Computed values

free-standing rock-salt (Fm-3m) MgO(210) slab with 26 cation layers, clean surface by r²SCAN+rVV10 (remark: this method missed its lab check) => interlayer relaxation between cation layers 13 and 14 relative to the bulk (numbered from the surface, averaged over both faces) 0.0 %
the reaction W(CH3)6* → W(CH2)(CH3)5* + H* on Si-terminated tetragonal WSi2(112) by r²SCAN+rVV10//rev-vdW-DF2 (remark: the same calculation in rev-vdW-DF2 missed its lab check; only an estimate, as no saddle converged) => forward activation barrier from the adsorbed reactant 0.63 eV, apparent activation energy relative to the gas-phase reactant 0.03 eV
amorphous Ga-Zn oxide (Ga:Zn = 5:1), Ga atom (neighbours O at 1.79, 1.84, 1.87 and 1.87 Å; nearest metal Zn at 3.02 Å; 4.48 Å from the defect) at an O vacancy (charge +1; the missing O was bonded to 3 Ga; nearest metals Ga at 1.6 Å, Ga at 2.3 Å, Ga at 2.5 Å, Ga at 2.9 Å and Ga at 3.3 Å) by HSE06 on r²SCAN geometries (remark: a learned potential made the glass; it may ionize in a larger cell; this form is never the stable one in HSE06) => l = 0 component of the spin population in the atom's PAW augmentation sphere 0.004 electrons, p-projected spin density integrated over the atomic PAW sphere 0.003 electrons, l = 2 spin population in the atom's PAW augmentation sphere 0.001 electrons
elementary step CH2CHCH* + * → CHCHCH* + H* on TaSi2(10-12) with Si termination by rev-vdW-DF2 (remark: not checked against measurements) => surface reaction energy ΔE, each adsorbate in its own cell -0.40 eV
La3TiSb5 in No. 193, crystal structure from r2SCAN by LAK (remark: without dispersion, so weakly bound layers or chains may lie too far apart) => Fermi velocity averaged over the Fermi surface 6.85 ×10⁵ m/s
a Si dangling bond (backed by two Si and one O) near the interface of SiO2 on Si(001) under 1.5% biaxial compression, 0.8 Å into the Si from interface 2 by HSE06 hybrid DFT (remark: one site in one model; shallow levels aren't counted) => preferred charge state for a Fermi level at the Si valence-band edge 1 e, defect charge state with the Fermi level at the Si conduction band edge 0.00 e
non-crystalline CaMgSi2O6, reaction Ca-O + H2O → Ca-OH + H-O of one molecule with one Ca-O bond, at one 2.45 Å bond picked for a low transition state and for a low product, with the attacked Ca bonded to 5 O, and the leaving O to 1 Si, 1 Mg and 1 Ca at angles of 98° and 137° to the bond, with the molecule beside it, before it reacts by r²SCAN+rVV10 (remark: a learned potential made the glass; other bonds change too) => q_Bader(attacked Ca) 1.63 e, Bader effective charge of the departing O atom -1.60 e, atoms-in-molecules (AIM) net charge of the molecule's oxygen -1.38 e, AIM charge on the hydrogen atom being transferred 0.63 e
Ca3Al2Ge2 in No. 71, r²SCAN geometry, a < b < c setting by r2SCAN meta-GGA => product of bulk resistivity and electron mean free path for current along a, with constant mean free path 23.2 ×10⁻¹⁶ Ω m², resistivity–mean free path product for transport along b, constant-λ approximation 31.1 ×10⁻¹⁶ Ω m², c-axis ρ₀λ figure of merit in the constant-mean-free-path approximation 295 ×10⁻¹⁶ Ω m², resistivity scaling figure of merit ρλ (constant-λ approximation, from orientation-averaged σ) 38.1 ×10⁻¹⁶ Ω m²